Calculated properties

Compound  Symmetry  Theory  Result
CaIrGe  P21/c  r²SCAN  λ_dip (reflectance) 520 nm; dip reflectivity R_dip 42 %
Rb3NaCr2O8  P-3m1  r²SCAN  average Bader charge of Rb 0.88 e; average Bader charge of Na 0.90 e; average Bader charge of Cr 2.16 e; average Bader charge of O -0.98 e
Mg₁₄FeBi  P6̄m2  r²SCAN  density of electronic states at εF 0.42 per eV per atom
CrW₃(PO₄)₆  P1  r2SCAN+U shifted to the HSE06 gap  long-wavelength index of refraction 1.89; electronic part of the relative permittivity (εel) 3.58; index of refraction at 589 nm 1.85; long-wavelength Δn 0.049; birefringence (λ = 589 nm) 0.079; direct-transition absorption onset at α = 1 × 10⁴ cm⁻¹ 1.65 eV
PrCo₂Ga  P2/m  r²SCAN  formation energy -0.11 eV/atom
Cs2AcF6  P-62m  HSE  calculated spin-resolved band gap (one channel) 9.02 eV
Tl₂Sc₂USe₆  C2/m  r2SCAN+rVV10  magnetic moment at the U site 1.98 Bohr magnetons
Nd₃CuGeS₇  P6₃  r²SCAN  5d-projected electron count per Nd site in the occupied bands 1.8; 3d-projected electron count per Cu site in the occupied bands 9.7; occupied Cu 3d band centre relative to the VBM -1.64 eV; 4s-projected electron count per Ge site in the occupied bands 1.2; occupied Ge 4s band centre relative to the VBM -10.33 eV; 4p-projected electron count per Ge site in the occupied bands 2.2
AgCuGa2Te2Se2  C2  r2SCAN+rVV10  C46 0.2 GPa
Ga₅Al  I4/mcm  r²SCAN  Ga 4s PDOS at EF (states/eV/Ga atom) 0.11; Ga 4p PDOS at EF (states/eV/Ga atom) 0.27; Al 3p PDOS at EF (states/eV/Al atom) 0.18
ordered CuTe₀.₂₅Se₀.₅S₀.₂₅  I4̄  r²SCAN  interband imaginary permittivity ε″ at 0.5 eV 69; interband imaginary permittivity ε″ at 0.75 eV 34; interband imaginary permittivity ε″ at 1 eV 11; interband imaginary permittivity ε″ at 1.25 eV 5.3; interband imaginary permittivity ε″ at 1.5 eV 2.9; interband imaginary permittivity ε″ at 2 eV 1.2
CsPrGeI6  P312  r2SCAN+rVV10 shifted to the HSE06 gap  long-wavelength index of refraction 2.09; electronic part of the relative permittivity (εel) 4.36; index of refraction at 589 nm 2.22; long-wavelength Δn 0.046; birefringence (λ = 589 nm) 0.080; constringence 11